compound; space group; method; remark; result
ZnHgS₂; Pmn2₁; HSE06; -; lowest zone-centre optic mode frequency (negative when imaginary) 19.87 1/cm
CdHg₄S₂Se₃; R3m; r2SCAN+rVV10; -; formation energy from the elements -0.34 eV atom⁻¹
YGaCO; P6₃mc; MS-B86bl; -; electron effective mass 0.60 m_0
K₂TlPO₄; Imm2; r2SCAN; doubtful; electron effective mass 1.13 m_0
AgZr2Al; P4/mmm; PBEsol; without LO-TO splitting; highest Γ-point phonon frequency 301 1/cm
SnGe₂Te₃; Cm; PBEsol; -; calculated lowest direct bandgap 0.224 eV
K2HgSiS4; I-42m; WC; -; formation energy from the elements -0.79 eV atom⁻¹
TeSePtS₆; Cm; HSE12s; -; calculated VBM–CBM gap 0.84 eV